DFT results

Crystal, Symmetry, Method, Electric field gradient Vzz at Ge [×10²¹ V/m²], ηQ(Ge), Absolute value of eQV_zz/h at the germanium nucleus [MHz], max. NQR freq. (Ge) [MHz]
hexagonal Ni₇Ge (nickel germanide), P-6m2, r2SCAN meta-GGA, 0.61, 0.00, 2.89, 0.482